free-standing (111) slab of monoclinic (P21/c) Hf0.5Zr0.5O2 with 5 cation layers, alternating planes of hafnium and zirconium, uptake of 3 HCl per 49 Å² cell on each face
functional: r²SCAN+rVV10
remark: not checked against measurements
mean cation–OH bond distance for 2-fold coordinated OH at the surface: 2.11 Å
mean Bader charge qB of surface OH species shared by 2 metal centres: -0.68 e
mean cation–OH bond distance for 3-fold coordinated OH at the surface: 2.20 Å
mean Bader charge qB of surface OH species shared by 3 metal centres: -0.67 e

freestanding (011)-oriented nonpolar Pbcn HfO2 thin film with a thickness of 8 cation layers, Miller indices referred to a 4.9 × 5.7 × 5.2 Å cell, 2 H2O adsorbed per 38 Å² surface cell on each side
functional: r²SCAN+rVV10
remark: not checked against measurements; sensitive to the arrangement of H
mean bond length of OH with 2 nearest-neighbour cations at the face of higher vacuum energy: 2.11 Å
mean q_Bader of OH bound to 2 cations (face with higher E_vac): -0.68 e